First-principles data

a single Ni adatom on Pt(111) was studied in r2SCAN+rVV10, where its nearest-neighbour distance to Pt at the saddle point for the most facile hop equals 2.37 Å, its saddle-point height over the outermost atom of the clean surface, lowest-energy hopping path equals 1.80 Å, its Bader charge at the saddle point of the lowest-barrier hop equals 0.53 e and its absolute Hirshfeld spin moment of the adatom at the saddle point of the easiest hop equals 1.31 μ_B.